crystal  system  functional  remark  core-electron binding energy shift ΔCEBE of Zn 2p from the Zn mean in the defect-free film [eV]
InGaZnO₄ with an amorphous structure  Zn atom (with a share of the trapped electrons; neighbours O at 2.03, 2.04, 2.09 and 2.26 Å; nearest metal In at 2.64 Å; 1.91 Å from the defect) at an O vacancy (charge 0; the missing O was bonded to 1 In, 1 Ga and 2 Zn; nearest metals In at 1.7 Å, Zn at 1.9 Å, Zn at 2.1 Å, Ga at 2.6 Å and In at 3.3 Å)  HSE06 ΔSCF on r2SCAN geometries  not checked against measurements; a learned potential made the glass  -0.25